DFT results

* cubic SrTiO3 (space group Pm-3m), In on Sr's site, with the pure elements as reservoirs: rev-vdW-DF2 with HSE06 band edges (remark: not checked against measurements) midgap formation energy 4.48 eV, preferred defect charge q with the electron chemical potential at mid-gap 1 e
* tetragonal ordered Ge₀.₂₅Si₀.₇₅ (space group P4̄m2), gallium substituting for germanium, atomically ordered alloy, each species in equilibrium with its pure elemental phase: r²SCAN with HSE06 band edges (remark: not checked against measurements) midgap formation energy 0.44 eV, preferred defect charge q with the electron chemical potential at mid-gap -1 e
* 2H-MoSe₂, phosphorus interstitial, chemical potentials referenced to the elemental phases: rev-vdW-DF2 with HSE06 band edges (remark: a lower state may be missing; not checked against measurements) midgap formation energy 2.35 eV, preferred defect charge q with the electron chemical potential at mid-gap -1 e
* alpha-CaF₂, hafnium substituting for calcium, chemical potentials referenced to the elemental phases: DFT-HSE06 (remark: a hybrid suits this metal reservoir poorly; not checked against measurements) midgap formation energy -0.44 eV, preferred defect charge q with the electron chemical potential at mid-gap 2 e, formation energy at the VBM for charge state +2 -9.88 eV, formation energy at the VBM for charge state +1 -2.90 eV, formation energy at the VBM for charge state 0 5.46 eV, formation energy at the VBM for charge state -1 13.82 eV
* sapphire (Al₂O₃), gadolinium substituting for aluminum, chemical potentials referenced to the elemental phases: DFT-HSE06 (remark: the guest's 4f shell is frozen; not checked against measurements) midgap formation energy 1.82 eV, preferred defect charge q with the electron chemical potential at mid-gap 0.00 e, formation energy at the VBM for charge state +2 0.97 eV, formation energy at the VBM for charge state +1 1.35 eV, formation energy at the VBM for charge state 0 1.82 eV
* orthorhombic perovskite PbZrO₃ (space group Pbam), cadmium substituting for lead, at the 4h Wyckoff position, 8-fold O coordination averaging 2.73 Å, pure elements as reservoirs: rev-vdW-DF2 with HSE06 band edges (remark: not checked against measurements) midgap formation energy 0.75 eV, preferred defect charge q with the electron chemical potential at mid-gap 0.00 e
* zinc-blende ZnTe, copper interstitial, chemical potentials referenced to the elemental phases: rev-vdW-DF2 with HSE06 band edges (remark: a lower state may be missing; not checked against measurements) midgap formation energy 1.55 eV, preferred defect charge q with the electron chemical potential at mid-gap 1 e
* GaAl7N8 (space group Cm), P on N's site, an ordered alloy, on the 2a site with 3 Al + 1 Ga neighbours at a mean 1.91 Å, with the pure elements as reservoirs: rev-vdW-DF2 with HSE06 band edges (remark: not checked against measurements) midgap formation energy 4.25 eV, preferred defect charge q with the electron chemical potential at mid-gap 0.00 e
* α-Ga2O3 (space group R-3c), interstitial As, with the pure elements as reservoirs: DFT-HSE06 (remark: a lower state may be missing; not checked against measurements) midgap formation energy 2.99 eV, preferred defect charge q with the electron chemical potential at mid-gap 3 e, formation energy at the VBM for charge state +3 -3.97 eV, formation energy at the VBM for charge state +1 3.10 eV
* ZB GaAs, lead substituting for gallium, chemical potentials referenced to the elemental phases: rev-vdW-DF2 with HSE06 band edges (remark: not checked against measurements) midgap formation energy 1.76 eV, preferred defect charge q with the electron chemical potential at mid-gap 1 e
* 3C-SiC (space group F-43m), Ba on Si's site, with the pure elements as reservoirs: r²SCAN with HSE06 band edges (remark: not converged with the cell's size; not checked against measurements) midgap formation energy 9.23 eV, preferred defect charge q with the electron chemical potential at mid-gap 1 e
* ferroelectric orthorhombic ZrO₂, aluminum substituting for zirconium, chemical potentials referenced to the elemental phases: rev-vdW-DF2 with HSE06 band edges (remark: not checked against measurements) midgap formation energy 3.11 eV, preferred defect charge q with the electron chemical potential at mid-gap -1 e
* B-Ta2O5 (space group C2/c), B on Ta's site, in the growth that favours it most, with chemical potentials relative to the elements of -5.1 eV for B and -8.07 eV for Ta: r²SCAN with HSE06 band edges (remark: not checked against measurements) midgap formation energy 2.33 eV
* diamond-cubic Ge (space group Fd-3m), interstitial Ar, with the pure elements as reservoirs: rev-vdW-DF2 with HSE06 band edges (remark: an unsure finite-size correction; a lower state may be missing; not checked against measurements) midgap formation energy 4.72 eV, preferred defect charge q with the electron chemical potential at mid-gap 0.00 e
* rutile (TiO₂), magnesium interstitial, chemical potentials referenced to the elemental phases: rev-vdW-DF2 with HSE06 band edges (remark: a lower state may be missing; not checked against measurements) midgap formation energy -3.34 eV, preferred defect charge q with the electron chemical potential at mid-gap 2 e
* beta-Si₃N₄, tantalum substituting for silicon, chemical potentials referenced to the elemental phases: rev-vdW-DF2 with HSE06 band edges (remark: not checked against measurements) midgap formation energy 2.77 eV, preferred defect charge q with the electron chemical potential at mid-gap 1 e
* bixbyite Y₂O₃, gold substituting for yttrium, at the 24d position, 6 × O at ⟨d⟩ = 2.28 Å, all Δμ = 0 relative to the elements: DFT-HSE06 (remark: a hybrid suits this metal reservoir poorly; not checked against measurements) midgap formation energy 10.30 eV, preferred defect charge q with the electron chemical potential at mid-gap -2 e, formation energy at the VBM for charge state +2 8.40 eV, formation energy at the VBM for charge state +1 9.40 eV, formation energy at the VBM for charge state 0 10.44 eV, formation energy at the VBM for charge state -2 15.95 eV
* monoclinic B₄C (space group Cm), chlorine substituting for carbon, substitutional 2a site bonded to 4 B, mean bond length at the site 1.56 Å, atoms exchanged with the pure elemental phases: DFT-HSE06 (remark: not checked against measurements) midgap formation energy 6.84 eV, preferred defect charge q with the electron chemical potential at mid-gap 1 e, formation energy at the VBM for charge state +3 3.17 eV, formation energy at the VBM for charge state +2 3.82 eV, formation energy at the VBM for charge state +1 4.94 eV, formation energy at the VBM for charge state 0 7.11 eV
* orthorhombic ordered Hf₀.₅Zr₀.₅O₂ (space group Cmmm), gallium substituting for zirconium, chemical potentials referenced to the elemental phases: rev-vdW-DF2 with HSE06 band edges (remark: not checked against measurements) midgap formation energy 5.42 eV, preferred defect charge q with the electron chemical potential at mid-gap -1 e
* zinc-blende InP (space group F4̄3m), tungsten interstitial, chemical potentials referenced to the elemental phases: DFT-HSE06 (remark: a lower state may be missing; a hybrid suits this metal reservoir poorly; not checked against measurements) midgap formation energy 4.90 eV, preferred defect charge q with the electron chemical potential at mid-gap 2 e, formation energy at the VBM for charge state +4 2.89 eV, formation energy at the VBM for charge state +3 3.08 eV, formation energy at the VBM for charge state +2 3.48 eV, formation energy at the VBM for charge state +1 4.37 eV
* rhombohedral GeTe, fluorine substituting for tellurium, chemical potentials referenced to the elemental phases: rev-vdW-DF2 with HSE06 band edges (remark: not checked against measurements) midgap formation energy -1.50 eV, preferred defect charge q with the electron chemical potential at mid-gap 1 e
* bixbyite In₂O₃ (space group Ia3̄), selenium substituting for oxygen, chemical potentials referenced to the elemental phases: rev-vdW-DF2 with HSE06 band edges (remark: not checked against measurements) midgap formation energy 3.68 eV, preferred defect charge q with the electron chemical potential at mid-gap 2 e
* rutile MgF2 (space group P42/mnm), O on F's site, with the pure elements as reservoirs: DFT-HSE06 (remark: not checked against measurements) midgap formation energy 3.96 eV, preferred defect charge q with the electron chemical potential at mid-gap 0.00 e, formation energy at the VBM for charge state +1 2.60 eV, formation energy at the VBM for charge state 0 3.96 eV, formation energy at the VBM for charge state -1 9.14 eV
* α-Sb₂Te₃, carbon substituting for antimony, chemical potentials referenced to the elemental phases: r²SCAN+rVV10 with HSE06 band edges (remark: an unsure finite-size correction; not checked against measurements) midgap formation energy 4.26 eV, preferred defect charge q with the electron chemical potential at mid-gap 0.00 e
* wurtzite GaN (space group P63mc), Gd on Ga's site, with the pure elements as reservoirs: DFT-HSE06 (remark: the guest's 4f shell is frozen; not checked against measurements) midgap formation energy -0.40 eV, preferred defect charge q with the electron chemical potential at mid-gap 0.00 e, formation energy at the VBM for charge state 0 -0.40 eV
* BN (space group F-43m), interstitial Cu, with the pure elements as reservoirs: r²SCAN with HSE06 band edges (remark: a lower state may be missing; not checked against measurements) midgap formation energy 13.43 eV, preferred defect charge q with the electron chemical potential at mid-gap 1 e
* HfSiO4 (space group I41/amd), Ga on Hf's site, with the pure elements as reservoirs: DFT-HSE06 (remark: a hybrid suits this metal reservoir poorly; not checked against measurements) midgap formation energy 6.83 eV, preferred defect charge q with the electron chemical potential at mid-gap -1 e, formation energy at the VBM for charge state +1 8.65 eV, formation energy at the VBM for charge state -1 10.44 eV, formation energy at the VBM for charge state -2 16.75 eV, formation energy at the VBM for charge state -3 23.11 eV
* ceria (CeO₂), arsenic interstitial, chemical potentials referenced to the elemental phases: DFT-HSE06 (remark: a lower state may be missing; not checked against measurements) midgap formation energy 1.77 eV, preferred defect charge q with the electron chemical potential at mid-gap 3 e, formation energy at the VBM for charge state +3 -3.67 eV, formation energy at the VBM for charge state +2 -0.88 eV, formation energy at the VBM for charge state 0 5.23 eV, formation energy at the VBM for charge state -1 8.50 eV
* 2H-AlN, calcium substituting for aluminum, chemical potentials referenced to the elemental phases: DFT-HSE06 (remark: a lower state may be missing; not checked against measurements) midgap formation energy 3.14 eV, preferred defect charge q with the electron chemical potential at mid-gap -1 e, formation energy at the VBM for charge state +1 4.46 eV, formation energy at the VBM for charge state 0 4.93 eV, formation energy at the VBM for charge state -1 5.94 eV
* trigonal YOF, tantalum substituting for yttrium, dopant-favourable growth limit, (Δμ_Ta, Δμ_Y) = (0, -3.03) eV with respect to the elements: r²SCAN with HSE06 band edges (remark: not checked against measurements) midgap formation energy 0.00 eV
* zinc-blende GaP, sodium interstitial, chemical potentials referenced to the elemental phases: rev-vdW-DF2 with HSE06 band edges (remark: a lower state may be missing; not checked against measurements) midgap formation energy 1.45 eV, preferred defect charge q with the electron chemical potential at mid-gap 1 e
* monoclinic ordered Sc₀.₁₂₅Al₀.₈₇₅N (space group Cm), tungsten substituting for aluminum, alloy with ordered site occupancy, 2a crystallographic site with 4 adjacent nitrogen atoms, 1.91 Å away on average, μi set to the energy per atom of each pure element: DFT-HSE06 (remark: a hybrid suits this metal reservoir poorly; not checked against measurements) midgap formation energy 4.58 eV, preferred defect charge q with the electron chemical potential at mid-gap 1 e, formation energy at the VBM for charge state +3 -2.31 eV, formation energy at the VBM for charge state +2 -0.59 eV, formation energy at the VBM for charge state +1 1.90 eV, formation energy at the VBM for charge state 0 5.60 eV